DFT results

1. Pt2Ge3 (Pnma, no. 62), temperature: 1200: PET-MAD, by heating in classical dynamics temperature of its mean structure's first change of symmetry in dynamics under a universal potential 112 K
2. CrB-type ZrPt, temperature: 1200: PET-MAD, by heating in classical dynamics temperature of its mean structure's first change of symmetry in dynamics under a universal potential 112 K
3. Ca7Sn3O2 (Cmmm, no. 65), temperature: 1200: PET-MAD, by heating in classical dynamics temperature of its mean structure's first change of symmetry in dynamics under a universal potential 1088 K
4. Fe3O2(O2)3 (R-3m, no. 166), temperature: 1600: PET-OMat, by heating in classical dynamics temperature of its mean structure's first change of symmetry in dynamics under a universal potential 250 K